| Crystal | Functional | Remark | ΦBn [eV] | ΦBp [eV] |
|---|---|---|---|---|
| Nb3Al2C (100) (P4_132)/In2O3 (100) (Ia-3) interface | r2SCAN+rVV10 with HSE06 band edges | this method failed a lab check: a barrier's change between two metals on one substrate | -0.498 | 3.10 |